pristine surface of amorphous InGaZnO4, Cl atom (in CH3AlCl; bonded to Al) of reacted AlMe2Cl (split into CH3AlCl (on O) and CH3 (on O)), θ = 0.86 nm⁻² by r²SCAN ΔSCF on r²SCAN+rVV10 geometries (remark: not checked against measurements; one small patch, and a learned potential made the glass; other products may be lower) => core-level Cl 2p3/2 binding-energy shift (relative to Cl bonded to Al in gaseous AlMe2Cl) -0.69 eV, initial-state part of the Cl 2p3/2 shift (relative to Cl bonded to Al in gaseous AlMe2Cl) 0.79 eV, final-state (screening) part of the Cl 2p3/2 shift (relative to Cl bonded to Al in gaseous AlMe2Cl) -1.48 eV
bare Cu(111), Cl atom (in ClSn; bonded to Sn, and to 2 Cu of the surface) of reacted SnCl4 (split into Cl2Sn (on Cu) and 2 × Cl (on Cu)), coverage 1.14 per nm² by RPBE ΔSCF on r²SCAN+rVV10 geometries (remark: not checked against measurements; other products may be lower) => Cl 2p3/2 binding energy plus the adsorbate-free surface's work function minus the 2p3/2 binding energy of Cl bonded to Sn in gaseous SnCl4 -3.22 eV
Mo(110) surface with a 1/2 ML (2×1) oxygen overlayer in threefold sites, Cl atom (in Cl3Hf; bonded to Hf, and to Mo of the surface) of reacted HfCl4 (split into Cl3Hf (on Mo and O) and Cl (on Mo)), θ = 0.89 nm⁻² by PBEsol ΔSCF on r²SCAN+rVV10 geometries (remark: not checked against measurements; other products may be lower) => Cl 2p3/2 binding energy plus the adsorbate-free surface's work function minus the 2p3/2 binding energy of Cl bonded to Hf in gaseous HfCl4 -1.90 eV
Si3N4(0001) (β phase, NH2: 6.0 nm⁻², NH: 6.0 nm⁻²), Cl atom (bonded to 3 F, and to N of the surface) of intact adsorbed ClF3, θ = 0.67 nm⁻² by PBEsol ΔSCF on r²SCAN+rVV10 geometries (remark: not checked against measurements; at best metastable, as a reacted form is lower; less sure, as electrons probably drifted into a level that the hole pulls down) => ΔBE(Cl 2p3/2) vs. gas-phase ClF3 (reference Cl bonded to 3 F) -5.68 eV
clean Al(111), Cl atom (in Cl2MoO2; bonded to Mo, and to Al of the surface) of reacted MoO2Cl2 (split into ClMo (on Al), 2 × O (on Al) and Cl (on Al)), θ = 0.91 nm⁻² by r²SCAN ΔSCF on r²SCAN+rVV10 geometries (remark: not checked against measurements; other products may be lower) => Cl 2p3/2 binding energy plus the adsorbate-free surface's work function minus the 2p3/2 binding energy of Cl bonded to Mo in gaseous MoO2Cl2 -3.62 eV, initial-state contribution to the Cl 2p3/2 core-level shift relative to Cl bonded to Mo in gas-phase MoO2Cl2, with the work function of the adsorbate-free surface added -1.74 eV, Cl 2p3/2 core-level shift minus its initial-state part, both relative to Cl bonded to Mo in gas-phase MoO2Cl2 and with the adsorbate-free surface work function added -1.88 eV
clean Rh(111), Cl atom (bonded to 3 Rh of the surface; one of 2 alike) of reacted Cl2 (split into 2 × Cl (on Rh)), θ = 1.01 nm⁻² by RPBE ΔSCF on r²SCAN+rVV10 geometries (remark: not checked against measurements; other products may be lower) => Cl 2p3/2 XPS BE shift (ref. Cl bonded to Cl in Cl2 gas, adsorbate-free surface WF added) -4.22 eV
amorphous HfO2 surface at a coverage of 6.7 OH per nm², Cl atom (in ClOS; bonded to S; accepting an H bond from O) of reacted SOCl2 (split into ClO2S (with O from the slab, on Hf) and Cl (on Hf)), θ = 0.84 nm⁻² by PBEsol ΔSCF on r²SCAN+rVV10 geometries (remark: not checked against measurements; one small patch, and a learned potential made the glass; other products may be lower) => Cl 2p3/2 binding energy shift relative to Cl bonded to S in gas-phase SOCl2 -3.58 eV
bare NiSi(010), in the setting Pnma, whose b is the shortest axis, Cl atom (bonded to Si of the surface) of reacted MoCl5 (split into Cl4Mo (on Ni and Si) and Cl (on Si)), coverage 0.89 per nm² by RPBE ΔSCF on r²SCAN+rVV10 geometries (remark: not checked against measurements; the thin slab distorts; the surface is metastable, as it has a lower form; other products may be lower) => Cl 2p3/2 binding energy plus the adsorbate-free surface's work function minus the 2p3/2 binding energy of Cl bonded to H in gaseous HCl -4.39 eV